r2SCAN with spin–orbit coupling gives electrons in La2BiN (P4/nmm) (remark: The undoped crystal's own electrons and holes change the coefficient by 10 μV/K or more up to 10²⁰ per cm³ at 300 K, up to 10²⁰ at 600 K and up to 10²⁰ at 900 K, and the second set's often at heavier doping and lower temperature too. Those values, of which some even have their sign reversed, hang on the overlap, and on giving electrons and holes the same relaxation time. r2SCAN can close a real gap. HSE06 gives these bands no gap) a Seebeck coefficient at 300 K (doping 1e+18 per cm³) of -14 μV/K, a Seebeck coefficient at 300 K (doping 1e+19 per cm³) of -15 μV/K, a Seebeck coefficient at 300 K (doping 1e+20 per cm³) of -26 μV/K and a Seebeck coefficient at 300 K (doping 1e+21 per cm³) of -24 μV/K.
HSE06 with spin–orbit coupling gives holes in alpha-Zn2V2O7 (C2/c) a Seebeck coefficient at 300 K (doping 1e+18 per cm³) of 636 μV/K, a Seebeck coefficient at 300 K (doping 1e+19 per cm³) of 438 μV/K, a Seebeck coefficient at 300 K (doping 1e+20 per cm³) of 244 μV/K and a Seebeck coefficient at 300 K (doping 1e+21 per cm³) of 87 μV/K.